B3LYP-D4/C-PCM predicts that the transition state in the aqueous cleavage of the Si-H bond of SiH2(SiH3)-H (a cluster model of silicon) by acid hydrolysis with H3O⁺ (3 further explicit waters, etchant at 1 mol/L, direct path with no adduct; at this point: Si-O forms, Si-H breaks and 2 H transfers) has a Si-H distance (bond to the leaving group) of 1.701 Å, a magnitude of the imaginary frequency of 869 cm-1, a Si-O distance (forming bond) of 2.000 Å and an angle between the forming bond and the bond to the leaving group of 176 degrees.
ωB97X-D3(BJ) predicts that the transition state of the gas-phase ligand exchange SiH(N(CH3)2)3 + Zn(C2H5)2 → Si(CH2CH3)(N(CH3)2)3 + ZnH(C2H5) (on the S = 0 spin surface) has a Si-H distance (breaking bond) of 1.56 Å, a Si-H Mayer bond order (breaking bond) of 0.68, a Zn-C distance (breaking bond) of 2.23 Å, a Zn-C Mayer bond order (breaking bond) of 0.36, a Si-C distance (forming bond) of 2.27 Å and a Si-C Mayer bond order (forming bond) of 0.67.
B3LYP-D4/C-PCM predicts that the second intermediate in the aqueous cleavage of the Si-H bond of SiH(GeH3)2-H (a cluster model of SiGe) by OH⁻ with N(CH3)4⁺ (3 further explicit waters, etchant at 1 mol/L, its parts already together, associative path; at this point: with the bond broken and a new group on the center) has a Si-H distance (bond to the leaving group) of 3.504 Å, a Si-O distance (new bond) of 1.649 Å and an angle between the new bond and the bond to the leaving group of 34 degrees.
ωB97X-D3(BJ) gives the transition state of the gas-phase abstraction reaction between SiH(CH₃)₃ and NH₂ to give Si(CH₃)₃ and NH₃ (S = 1/2 pathway) a Si-H distance (breaking bond) of 1.61 Å, a Si-H Mayer bond order (breaking bond) of 0.70, a N-H distance (forming bond) of 1.47 Å and a N-H Mayer bond order (forming bond) of 0.33.